First-principles data

SiO$_2$ on Si$_{0.75}$Ge$_{0.25}$(001) with the in-plane lattice parameter of the Si$_{0.75}$Ge$_{0.25}$ fixed to that of Si, Si dangling bond (backed by two Si and one Ge, a model of the Pb1 centre) with added O near the interface, 1.0 Å into the Si0.75Ge0.25 from interface 1; r2SCAN meta-GGA (remark: one site in one model; shallow levels aren't counted; a lower structure may be missing; the passivant also bonds to other atoms; its rebonding leaves an atom further out short of a bond; its depth differs with its charge); stable charge state q at E$_F$ = E$_V$ (Si$_{0.75}$Ge$_{0.25}$) 0.00 e; q(E$_F$ = E$_{CBM}$), Si$_{0.75}$Ge$_{0.25}$ -1 e